## CuHfF6 (copper hafnium fluoride) (C2/m, No. 12)
r2SCAN+U results
largest local moment: 0.85 μ_B
saturation magnetic polarisation J_s: 0.00 T
magnetic energy difference ΔE = E_other − E_FM (lowest-energy other order): -1 meV per magnetic atom